First-principles data

DFT (PBEsol) gives BeTe (#216) ((110) biaxial strain, ε = -1.2%) a calculated Eg^dir of 3.434 eV. In experiments on unstrained BeTe (zinc blende, F-43m), the smallest direct gap is 4.1 eV (300 K, optical reflection).